## rhombohedral HfNiSi4 [R-3m]
PET-OMat-S (machine-learned potential) results
elastic stiffness constant C44: 75.96 GPa